When Y_Si in WSi2 [I4/mmm, tetragonal] is calculated with DFT (r2SCAN) (remark: not checked against measurements; may not be converged with the cell's size), the dissolution energy of Y with elemental bulk Y and Si as reference states is 3.57 eV.
We ran PBEsol with a finer k-mesh on r2SCAN+rVV10 geometries on a polar o-phase (Pca21) Hf0.5Zr0.5O2 (111) layer between two grounded Rh (111) contacts (6 cation planes thick, ordered alloy, fcc Rh strained to fit the film, abrupt single-domain model, polarization counted from cubic fluorite, with 1/2 N added for each outermost cation at its top interface, at the top electrode) (remark: the same calculation in r2SCAN+rVV10 missed its lab check; includes any change in the interface's bonding) and found that its n-type Schottky barrier for P away from the electrode relative to P toward it is 0.29 eV.
We ran RPBE on rescaled r2SCAN geometries on the V_Pt–O complex in PtAl2 [Fm-3m, cubic] (remark: not checked against measurements; the lowest interstitial has a host atom off its site, which may take a high barrier to reach; in the undisturbed crystal it would dissolve less, bind to vacancies more strongly and perhaps move faster) and found that its log10 of the vacancy concentration per host atom required to trap 50% of the O at 100 °C is -23.0, its log10 of the vacancy concentration per host atom required to trap 50% of the O at 400 °C is -12.8 and its log10 of the vacancy concentration per host atom required to trap 50% of the O at 800 °C is -8.1.
When Li migration by the vacancy mechanism in IrO2 [P42/mnm] (on Ir's site, paired with a vacancy of Ir) is calculated with DFT (r2SCAN) (remark: a structure wasn't relaxed in its final electronic state), the Bader charge on Li in the most stable configuration is 0.90 e, the magnetic moment of Li in the lowest-energy state is 0 μB, the defect-induced volume change upon relaxation, lowest-energy state is -6.5 Å³ and the shortest Li-O distance in the lowest-energy state is 2.01 Å.
When an O atom (bonded to 2 Ga and 1 Zn; 3.59 Å from the defect) at interstitial H (charge +1; as a hydroxyl; nearest metals Zn at 2.5 Å, In at 2.7 Å, Zn at 3.0 Å, Zn at 3.1 Å and Ga at 3.4 Å) in amorphous InGaZnO4 of low density (5.24 g/cm³) is calculated with DFT (r2SCAN) (remark: such values missed their lab check; a learned potential made the glass; includes a lasting rearrangement of the glass), the ¹⁷O quadrupolar coupling constant C_Q is 3.52 MHz and the quadrupolar asymmetry is 0.63.
We ran r2SCAN ΔSCF on Si on La's site next to interstitial O in hexagonal La2O3 [P-3m1] (charge -1, on the O site with 4 La at 2.37 to 2.45 Å, atom: O with 1 Si at 1.68 Å and 3 La at 2.63 to 2.77 Å, 1.7 Å from the defect) (remark: such values missed their lab check) and found that its oxygen 1s core-electron binding energy minus its value at the same site in the defect-free lattice is 0.84 eV, its O 1s BE shift referenced to the mean over O sites in the pristine host is 0.97 eV, its initial-state term of ΔE_B(O 1s) (defective minus perfect crystal, same site) is 0.32 eV and its ΔE_B(O 1s) due to final-state effects (vs. the same site in the pristine host) is 0.52 eV.
When the V_O-V_O complex in quartz (SiO2) [P3221, trigonal] (N↑ − N↓ equivalent to 0 μB at q = +2 and 1 μB at q = +1) is calculated with DD-r2SCAN (remark: one charge is never the lowest (negative U); an unsure charge correction; such values missed their lab check), the vertical emission energy for radiative electron capture at charge state +2 is 3.54 eV, the vertical photoionization energy for electron emission from charge state +1 is 7.09 eV, the vertical photoluminescence energy for hole capture at charge +1 is 3.49 eV and the E_opt (vertical), hole photoionization to the valence band from charge +2 is 7.04 eV.
We ran HISS on interstitial O near the interface of amorphous Al2O3 on amorphous InGaZn4O7 (6.7 Å into the amorphous InGaZn4O7 from interface 1, bonded to 2 O at charge +2, bonded to 1 Ga + 1 In + 2 Zn at charge -2) (remark: one site in one model; a metastable level in HSE06; the same calculation in HSE06 missed its lab check) and found that its (+2/+1) charge transition level above the VBM of amorphous InGaZn4O7 is 1.30 eV, its (+1/0) charge transition level above the VBM of amorphous InGaZn4O7 is 1.19 eV and its (-1/-2) charge transition level above the VBM of amorphous InGaZn4O7 is 1.54 eV.
We ran harmonic transition-state theory on r2SCAN+rVV10//rev-vdW-DF2 on the reaction of adsorbed Al(CH3)3 with adsorbed RhCl(CO)2 to form adsorbed Al(CH3)3Cl and Rh(CO)2 on Rh(100) (remark: the same calculation in rev-vdW-DF2 missed its lab check on barriers; DFT didn't follow the whole path) and found that its log10 of the forward reaction rate per site in s⁻¹ at unit coverages and 200 °C is 1.9, its log10 of the forward reaction rate per site in s⁻¹ at unit coverages and 300 °C is 4.3, its log10 of the forward reaction rate per site in s⁻¹ at unit coverages and 400 °C is 6.0 and its log10 of the reverse rate constant in s⁻¹ at 300 °C, per site at unit coverages is 13.1.
When a Ga atom (bonded to 5 O; 3.22 Å from the defect) at interstitial H (charge -1; as a hydroxyl; nearest metals Ga at 2.5 Å, In at 2.7 Å, Ga at 2.9 Å, In at 2.9 Å and Ga at 3.1 Å) in amorphous In-Ga-Zn oxide (In:Ga:Zn = 2:3:1) is calculated with DFT (r2SCAN) (remark: such values missed their lab check; a learned potential made the glass; metals trap two of the electrons, and in HSE06 such forms are almost never as stable as charge +1), the ⁷¹Ga quadrupolar coupling constant C_Q is 13.7 MHz and the quadrupolar asymmetry is 0.87.
When gaseous Re(SiHCl2)Cl4 is calculated with r2SCAN-D4//ωB97X-D3(BJ) (remark: the singlet is spin-contaminated, so the true gap may be twice this; strong spin-orbit coupling is left out), the singlet–triplet energy difference (singlet minus triplet) is 32.8 kJ/mol.
We ran DLPNO-CCSD(T)/CBS//B3LYP-D4 plus ωB97M-V/SMD solvation on Si–N bond cleavage by aqueous OH⁻ in the silicon nitride cluster model Si(NH2)3-NH2 (associative path, 1 extra explicit water, 1 M etchant) (remark: this method missed its lab check; with so few waters the separated reactants lie too high, so the etchant seems too reactive) and found that its Gibbs free energy of the first transition state (Si-O bond formation) relative to the separated reactants at 25 °C is 63.1 kJ/mol, its Gibbs free energy of the first intermediate (adduct) relative to the separated reactants at 25 °C is 29.6 kJ/mol, its G_rel of intermediate 2 (adduct, 25 °C, reference: reactants at infinite separation) is 21.0 kJ/mol, its ΔG(separated reactants → adduct IM3) at 25 °C is 19.1 kJ/mol, its Gibbs free energy of TS3 (Si-N bond cleavage) relative to the separated reactants at 25 °C is 32.2 kJ/mol and its product-complex free energy at 25 °C, referenced to the free reactants is -36.7 kJ/mol.